HISS run on Sc2Mn3Zn3Cd (Cm) finished: DOS near EF (about ±0.4 eV) = 0.382 states/eV per atom